DFT results

Formula, Space group, Case, Functional, Remark, Result
K2BaSnI6, R3, uniaxially strained by -0.8% along [11-20], hybrid DFT (HSE06), -, calculated minimum direct band gap 3.660 eV; total energy per atom referenced to zero strain 0.095 meV/atom; uniaxial stress (tension positive) -0.077 GPa
Sr8RuIr3, Pm-3m, uniaxially strained by -1% along [111], hybrid DFT (HSE06), -, calculated bandgap 0.0 eV
CsInBr3, Imm2, -1.5% biaxial strain parallel to (001), DFT (PBEsol), -, "frequency of the lowest Γ-point optical mode (negative values denote imaginary frequencies) 22.86 cm^-1; relative permittivity εr (electronic contribution, averaged over directions) 3.137; direction-averaged n(0) 1.771"
InBAl6N8, P3m1, -, PET-MAD-S 1.6 (machine-learned potential), without LO-TO splitting, maximum zone-center phonon frequency (no LO-TO splitting) 1138 cm^-1
Cd6ZnS2Se5, R3m, -, DFT (r2SCAN), -, calculated bandgap 1.1 eV
InGa2PBi2, I-4m2, -, PET-OMat-S (machine-learned potential), without LO-TO splitting, maximum zone-center phonon frequency (no LO-TO splitting) 263 cm^-1
lanthanum diarsenide, P21/m, -, DFT (PBEsol), -, average nearest-neighbor distance at the 9-coordinate La site 3.126 angstrom
Ir2CuZn, P4mm, uniaxially strained by -1.5% along [100], DFT (LDA), -, mean atomic volume 13 Å3/atom